SnIrSe in P21/c, (100) facet; r2SCAN+rVV10; surface energy: 1.32 J/m²
SrGa2As2 in P2/m, (110) facet; r2SCAN+rVV10; surface energy: 0.78 J/m²
Ti3SiO in Cmcm, (010) surface; r2SCAN; surface energy: 2.03 J/m²
CdIn2GeN4 in I-42m, (110) facet; r2SCAN; surface energy: 1.59 J/m²
alpha-BaZn2As2, (103) facet; r2SCAN (remark: may be polar); surface energy: 0.74 J/m²
Nb6AlSn in Pm-3, (321) facet; r2SCAN; surface energy: 2.16 J/m²
La3PbC in Pm-3m, (110) facet; r2SCAN+rVV10 (remark: perhaps lowered by a distortion); surface energy: 0.99 J/m²
La2NiO4 in P42/ncm, (112) surface; r2SCAN; surface energy: 1.11 J/m²